Task: estimate the strained cells' levels (r2SCAN, without spin-orbit coupling) result for half-Heusler NbFeSb (temperature: 300, bands: hse06, carriers: electrons, doping: 19).
Answer: electron DP constant 1.6 eV

Task: estimate the strained cells' levels (r2SCAN, without spin-orbit coupling) result for InSe (Pnnm) (temperature: 600, bands: hse06, carriers: electrons, doping: 19).
Answer: electron DP constant 2.6 eV

Q: What does strained cells' levels (r2SCAN, without spin-orbit coupling) give for ordered Mg0.5Cd0.5Sb2 (C222_1)?
A: The electron DP constant is 1.2 eV.

Task: estimate the strained cells' levels (r2SCAN, without spin-orbit coupling) result for NaCu3HfSe4 (P-43m) (temperature: 900, bands: hse06, carriers: electrons, doping: 19).
Answer: electron DP constant 3.1 eV

Task: estimate the strained cells' levels (r2SCAN, without spin-orbit coupling) result for PbCuScTe3 (Cmcm) (temperature: 600, bands: hse06, carriers: electrons, doping: 19).
Answer: electron DP constant 0.8 eV

Task: estimate the strained cells' levels (r2SCAN, without spin-orbit coupling) result for BiAsO4 (I4_1/a) (temperature: 900, bands: hse06, carriers: electrons, doping: 19).
Answer: electron DP constant 6.6 eV

Task: estimate the strained cells' levels (r2SCAN, without spin-orbit coupling) result for α-TiNBr (Pmmn) (temperature: 300, bands: hse06, carriers: electrons, doping: 19).
Answer: electron DP constant 2.2 eV

Q: What does strained cells' levels (r2SCAN, without spin-orbit coupling) give for BaMgHgSb2 (Pnma) (temperature: 600, bands: hse06, carriers: electrons, doping: 19)?
A: The electron DP constant is 3.4 eV.

Task: estimate the strained cells' levels (r2SCAN, without spin-orbit coupling) result for ordered Cd0.5Zn0.5Sb (P2_12_12_1) (temperature: 600, bands: hse06, carriers: electrons, doping: 19).
Answer: electron DP constant 2.0 eV

Q: What does strained cells' levels (r2SCAN, without spin-orbit coupling) give for K2SnSbCl (P3m1) (temperature: 300, bands: hse06, carriers: electrons, doping: 19)?
A: The electron DP constant is 4.0 eV.

Q: What does strained cells' levels (r2SCAN, without spin-orbit coupling) give for tetragonal scheelite BiVO4 (I4_1/a) (temperature: 900, bands: hse06, carriers: electrons, doping: 19)?
A: The electron DP constant is 0.9 eV.

Task: estimate the strained cells' levels (r2SCAN, without spin-orbit coupling) result for CdAs2 (Pna2_1) (temperature: 900, bands: hse06, carriers: electrons, doping: 19).
Answer: electron DP constant 2.7 eV

Task: estimate the strained cells' levels (r2SCAN, without spin-orbit coupling) result for BaPo (P6_3/mmc) (temperature: 900, bands: hse06, carriers: electrons, doping: 19).
Answer: electron DP constant 2.7 eV

Q: What does strained cells' levels (r2SCAN, without spin-orbit coupling) give for chalcopyrite MgSnSb2 (temperature: 600, bands: hse06, carriers: electrons, doping: 19)?
A: The electron DP constant is 2.7 eV.

Task: estimate the strained cells' levels (r2SCAN, without spin-orbit coupling) result for ordered Sn0.5Ge0.5Te (R3m) (temperature: 900, bands: hse06, carriers: electrons, doping: 19).
Answer: electron DP constant 2.8 eV

Q: What does strained cells' levels (r2SCAN, without spin-orbit coupling) give for stishovite (SiO2) (temperature: 300, bands: hse06, carriers: electrons, doping: 19)?
A: The electron DP constant is 17.6 eV.

Task: estimate the strained cells' levels (r2SCAN, without spin-orbit coupling) result for CdAs2Cl2 (R-3m) (temperature: 900, bands: hse06, carriers: electrons, doping: 19).
Answer: electron DP constant 5.3 eV

Q: What does strained cells' levels (r2SCAN, without spin-orbit coupling) give for CsNaSn2Sb2 (P3m1) (temperature: 600, bands: hse06, carriers: electrons, doping: 19)?
A: The electron DP constant is 1.8 eV.

Task: estimate the strained cells' levels (r2SCAN, without spin-orbit coupling) result for Cu3Au3Ta2Te8 (R3m) (temperature: 600, bands: hse06, carriers: electrons, doping: 19).
Answer: electron DP constant 0.7 eV

Task: estimate the strained cells' levels (r2SCAN, without spin-orbit coupling) result for BaCu2O2 (I41/amd) (temperature: 900, bands: hse06, carriers: electrons, doping: 19).
Answer: electron DP constant 2.0 eV

Task: estimate the strained cells' levels (r2SCAN, without spin-orbit coupling) result for TlAlO3 (P6_3/mmc) (temperature: 300, bands: hse06, carriers: electrons, doping: 19).
Answer: electron DP constant 5.6 eV

Q: What does strained cells' levels (r2SCAN, without spin-orbit coupling) give for stannite Cu2CdSiTe4 (temperature: 600, bands: hse06, carriers: electrons, doping: 19)?
A: The electron DP constant is 5.0 eV.

Task: estimate the strained cells' levels (r2SCAN, without spin-orbit coupling) result for Au3NbTe4 (Fmm2).
Answer: electron DP constant 1.0 eV

Q: What does strained cells' levels (r2SCAN, without spin-orbit coupling) give for Li6SnGeSb6Te14 (R3) (temperature: 600, bands: hse06, carriers: electrons, doping: 19)?
A: The electron DP constant is 1.8 eV.

Q: What does strained cells' levels (r2SCAN, without spin-orbit coupling) give for Cu3Hg2Ga3Ge4Te16 (P-4) (temperature: 600, bands: hse06, carriers: electrons, doping: 19)?
A: The electron DP constant is 1.1 eV.

Task: estimate the strained cells' levels (r2SCAN, without spin-orbit coupling) result for Ag3TaTe4 (P-43m) (temperature: 900, bands: hse06, carriers: electrons, doping: 19).
Answer: electron DP constant 2.2 eV

Q: What does strained cells' levels (r2SCAN, without spin-orbit coupling) give for BiCuSe2 (Pnma) (temperature: 600, bands: hse06, carriers: electrons, doping: 19)?
A: The electron DP constant is 1.9 eV.

Task: estimate the strained cells' levels (r2SCAN, without spin-orbit coupling) result for MgCd7Te16 (P-1) (temperature: 900, bands: hse06, carriers: electrons, doping: 19).
Answer: electron DP constant 1.9 eV

Task: estimate the strained cells' levels (r2SCAN, without spin-orbit coupling) result for Cu3Sn2Ge3P6 (I-43m) (temperature: 600, bands: hse06, carriers: electrons, doping: 19).
Answer: electron DP constant 1.4 eV

Q: What does strained cells' levels (r2SCAN, without spin-orbit coupling) give for LaCuZnP2 (P3m1) (temperature: 900, bands: hse06, carriers: electrons, doping: 19)?
A: The electron DP constant is 2.2 eV.

Task: estimate the strained cells' levels (r2SCAN, without spin-orbit coupling) result for α-HgS (P3121) (temperature: 600, bands: hse06, carriers: electrons, doping: 19).
Answer: electron DP constant 1.4 eV

Q: What does strained cells' levels (r2SCAN, without spin-orbit coupling) give for Mg4Sb2Te (R-3m) (temperature: 300, bands: hse06, carriers: electrons, doping: 19)?
A: The electron DP constant is 1.7 eV.